First-principles data

At the BEEF-vdW level, trigonal Mo3VSeTe7 in #156 shows a maximum site-projected spin moment of 1.021 μB. At the r2SCAN+D3(BJ)-ATM level, triclinic Cd2CuP2O8(001) in #2 (film thickness 19.5 Å) shows a maximum site-projected spin moment of 0.703 μB. According to r2SCAN+D3(BJ), orthorhombic IrIn2BiO8 in #65 (remark: not the ground state) has a maximum site-projected spin moment of 0.944 μB. At the hybrid DFT (HSE06) level, the (010) surface of RuIrCo4 in Amm2 (6.5 Å film) shows a maximum site-projected spin moment of 2.187 μB.